{"formula": "interstitial H in amorphous InGaZnO4 (cooled at 3 K/ps)", "case": "168-atom sample no. 7", "xc": "r2SCAN", "remark": "a learned potential made the glass; not checked against measurements", "⟨E⟩ over all O sites minus E of the most stable configuration found, charge state +1 [eV]": 0.65, "std. dev. of E over all O sites, charge state +1 [eV]": 0.35}